With PET-OMAD-S (machine-learned potential), we obtain for Mg₄TeSSe₂ (space group P2/m) a mixing energy relative to Mg₂SSe and Mg₂TeSe in the R-3m structure of 36.76 meV atom⁻¹.
Calculations on Mg₈Te₃SSe₄ (space group R-3m) with hybrid DFT (HSE06) (remark: doubtful: it includes the strain energy of another functional's geometry) yield a mixing energy relative to Mg₂SSe and Mg₂TeSe in the R-3m structure of 27.85 meV atom⁻¹.